PBEsol on HSE06 geometries gives the Ba_Zr defect in monoclinic O2Zr [P2_1/c, No. 14] (charge -1, spin 1/2, about C1 symmetry, nucleus: O with 3 Zr at 2.06 to 2.14 Å, 2.7 Å from the atom with the most spin) (remark: this charge is never the stable one) an isotropic ¹⁷O hyperfine coupling a of -3.88 MHz, an axial ¹⁷O hyperfine coupling b (A∥ = a + 2b) of -5.05 MHz, a quadrupole coupling eQVzz/h of ¹⁷O of -0.43 MHz and a net spin on the atom (in its Voronoi cell) of 0.032 electrons.